{"compound": "ilmenite-type NaNbO3", "method": "rev-vdW-DF2", "magnetic moment per atom [μ_B/atom]": 0.00}
{"compound": "Li2Ta4O11", "space_group": "R-3c", "method": "r²SCAN+rVV10", "magnetic moment per atom [μ_B/atom]": 0.00}
{"compound": "Al14O33Sr12", "space_group": "#82", "method": "PBE0", "magnetic moment per atom [μ_B/atom]": 0.00}
{"compound": "In5Pu", "space_group": "#65", "method": "r2SCAN", "magnetic moment per atom [μ_B/atom]": 0.00}
{"compound": "Sc3SnO", "space_group": "P4/mbm", "method": "r²SCAN+rVV10", "magnetic moment per atom [μ_B/atom]": 0.00}
{"compound": "B2LaPt6", "space_group": "#166", "method": "r2SCAN", "magnetic moment per atom [μ_B/atom]": 0.00}
{"compound": "As6Mn2NiO24V3", "space_group": "#146", "method": "r²SCAN+U", "magnetic moment per atom [μ_B/atom]": 0.08}
{"compound": "BiO3Y", "space_group": "#161", "method": "rev-vdW-DF2", "magnetic moment per atom [μ_B/atom]": 0.00}
{"compound": "CdI6Pb2", "space_group": "#162", "method": "HSE06+D3", "magnetic moment per atom [μ_B/atom]": 0.00}
{"compound": "Cu2MgSnTe4", "space_group": "#82", "method": "r²SCAN+rVV10", "magnetic moment per atom [μ_B/atom]": 0.00}
{"compound": "CuInSTe", "space_group": "#9", "method": "r2SCAN", "magnetic moment per atom [μ_B/atom]": 0.00}
{"compound": "SmAgO2", "space_group": "R-3m", "method": "HSEsol", "remark": "4f moments left out", "magnetic moment per atom [μ_B/atom]": 0.00}
{"compound": "TaGa2", "space_group": "Pnma", "method": "r2SCAN", "magnetic moment per atom [μ_B/atom]": 0.00}
{"compound": "CuHg2AlS4", "space_group": "I-42m", "method": "HSE06", "magnetic moment per atom [μ_B/atom]": 0.00}
{"compound": "weberite-type La3NbO7", "space_group": "#62", "method": "HSE06", "magnetic moment per atom [μ_B/atom]": 0.00}
{"compound": "spinel CdFe2O4", "space_group": "#227", "method": "PBE0", "magnetic moment per atom [μ_B/atom]": 0.00}